Calculated properties

Q: What does r2SCAN ΔSCF on r2SCAN+rVV10 geometries give for a surface Ru atom (bonded to H, 6 Al and 4 Ru; level with the adsorbate-free surface's top heavy atom; one of 2 alike) beside intact adsorbed Zr(NMe2)4 on clean (110)-oriented RuAl surface (coverage 1.00 per nm²) (remark: its lab check passed, but had no case like this)?
A: The binding energy offset of the ruthenium 3d5/2 photoemission peak from the substrate's own peak is -0.12 eV, the initial-state Ru 3d5/2 chemical shift referenced to the substrate signal is -0.02 eV and the final-state contribution to the Ru 3d5/2 core-level shift relative to the substrate peak is -0.10 eV.